First-principles data

According to r2SCAN with HSE06 band edges, a zirconium self-interstitial (Zr$_{i}$) in perovskite CaZrS$_3$ (space group Pnma) (growth conditions most conducive to defect formation) (remark: further charges may be stable) has a formation energy with the Fermi level at midgap of 0.24 eV.
At the r2SCAN with HSE06 band edges level, a nitrogen vacancy (V$_{N}$) in monoclinic YTa$_3$N$_6$ (space group P2$_1$/m) (Wyckoff position 2e at (0.47, 0.25, 0.1), chemical potentials fixed by the host's decomposition products) (remark: further charges may be stable) shows a formation energy with the Fermi level at midgap of -1.59 eV.
According to r2SCAN with HSE06 band edges, a nitrogen atom occupying an oxygen lattice site (N$_{O}$) in pectolite (NaCa$_2$Si$_3$O$_8$(OH)) (Wyckoff position 2i (0.23, 0.59, 0.6), at the chemical potential limit that most favours the defect) has a formation energy with the Fermi level at midgap of 3.10 eV.
At the r2SCAN with HSE06 band edges level, Sb on Ge's site in Be2SnGeAs4 (space group I-4) (in the growth that favours it most) shows a formation energy with the Fermi level at midgap of 0.83 eV.